Compound & Functional & Remark & Result \\
\hline
P-3m1 CaMg2N2(0001) on Fm-3m SrO(100) & r²SCAN+rVV10 with HSE06 band edges & - & VBM of CaMg$_{2}$N$_{2}$ relative to SrO 2.27 eV; CBM of CaMg$_{2}$N$_{2}$ relative to SrO 0.80 eV \\
P2$_{1}$/c HfO$_{2}$(10$\bar{1}$) covered by P$\bar{3}$m1 PtTe$_{2}$(0001) & r²SCAN+rVV10 & this method failed a lab check: work of separation & interfacial work of separation 0.49 J/m2 \\
P6$_{3}$/mmc WS$_{2}$(0001) covered by P2$_{1}$/m PbTi$_{3}$O$_{7}$(001) & r²SCAN+rVV10 & - & interfacial work of separation 0.31 J/m2; closest atomic contact across the interface 3.07 Å; dipole potential step across the interface -0.13 eV \\
Nb$_{4}$N$_{5}$ on top of Ge(001) & DFT (r2SCAN) & - & interfacial energy 1.79 J/m2 \\
TiOCl bilayer & r²SCAN+rVV10 & - & work of adhesion 0.224 J/m2; shear-mode force constant per unit area 18.8 GPa/nm; interlayer gap between outermost atomic planes 2.636 Å \\
TiN(001) deposited on rock salt-type MgO(001) & r²SCAN+rVV10 & - & interfacial distance 2.96 Å \\
MoNi4 on 3C-SiC(001) & DFT (r2SCAN) & - & interfacial energy 1.16 J/m2 \\
interface of In$_{0.8125}$Ga$_{0.1875}$As$_{0.8125}$P$_{0.1875}$ with InP, strained to InP (001) & HSE06 with spin–orbit coupling & - & CBM of InP relative to In$_{0.8125}$Ga$_{0.1875}$As$_{0.8125}$P$_{0.1875}$ 0.342 eV; VBM of In$_{0.8125}$Ga$_{0.1875}$As$_{0.8125}$P$_{0.1875}$ relative to InP 0.431 eV; calculated energy gap of In$_{0.8125}$Ga$_{0.1875}$As$_{0.8125}$P$_{0.1875}$ 0.612 eV; calculated energy gap of InP 1.384 eV \\
R$\bar{3}$m RbTmO$_{2}$(0001) covered by Pm$\bar{3}$n V$_{3}$Sn(111) & r²SCAN+rVV10 & - & closest atomic contact across the interface 3.77 Å; dipole potential step across the interface 2.53 eV \\
Pnma LaRhO$_{3}$(100) covered by Fm$\bar{3}$m NiSi$_{2}$(110) & r²SCAN+rVV10 & - & closest atomic contact across the interface 1.65 Å; dipole potential step across the interface 0.50 eV \\
P$\bar{3}$m1 SrZn$_{2}$As$_{2}$(0001) covered by P2$_{1}$3 CoSi(100) & r²SCAN+rVV10 & this method failed a lab check: work of separation & interfacial work of separation 1.57 J/m2 \\
Nb6C5 on c-BN(110) & r²SCAN with HSE06 band edges & this method failed its lab check & electron injection barrier 3.07 eV; hole injection barrier 2.71 eV \\
Pm$\bar{3}$m RuAl(111) covered by P6/mmm YGa$_{2}$(0001) & r²SCAN+rVV10 & - & interfacial work of separation 5.06 J/m2; closest atomic contact across the interface 2.50 Å; V$_{CPD}$ -0.35 eV \\
P4$_{2}$/mnm SnO$_{2}$(101) covered by P6$_{3}$/mmc Re(0001) & r²SCAN+rVV10 & this method failed a lab check: work of separation & interfacial work of separation 3.22 J/m2 \\
P$\bar{4}$m2 CdZnTe$_{2}$(001) [zincblende (100)] covered by Fm$\bar{3}$m Ir(100) & r²SCAN+rVV10 & - & closest atomic contact across the interface 2.49 Å; dipole potential step across the interface 1.11 eV \\
Pnma YScO$_{3}$(001) covered by F$\bar{4}$3m ZnSe(110) & r²SCAN+rVV10 & - & interfacial work of separation 1.30 J/m2; closest atomic contact across the interface 1.95 Å; dipole potential step across the interface 0.88 eV \\